Calculated properties

[r2SCAN+rVV10] CaFe2O4-type BaDy2S4: electron mass (along b) = 0.30 m_e, electron mass (along c) = 0.62 m_e, electron mass (along a) = 1.0 m_e
[r2SCAN] BaYSn [P4/nmm]: field gradient Vzz (Sn) = 3.16 ×10²¹ V/m², field gradient's asymmetry (Sn) = 0.00
[r2SCAN] La6RuIr2Au [R3]: electrons per atom (filled shells, Ir 5d) = 8.0, band centre from the Fermi level (filled shells, Ir 5d) = -2.69 eV, electrons per atom (filled shells, Au 5d) = 9.5, band centre from the Fermi level (filled shells, Au 5d) = -5.30 eV
[r2SCAN] EuGeRuO6 [P312]: mean electron effective mass = 46.00 electron masses